Computed values

At the r2SCAN+rVV10 and HSE06 level, neptunium tetrachloride in I41/amd shows a position of the strongest infrared absorption band of 220 1/cm, an IR intensity of the most intense mode of 661 km/mol, a ΣI_IR of 1369 km/mol and a highest polar LO phonon frequency of 301 1/cm. According to r2SCAN+U and HSE06, LaNiTeO6 in C2 has a position of the strongest infrared absorption band of 524 1/cm, an IR intensity of the most intense mode of 1118 km/mol, a ΣI_IR of 6420 km/mol and a highest polar LO phonon frequency of 741 1/cm.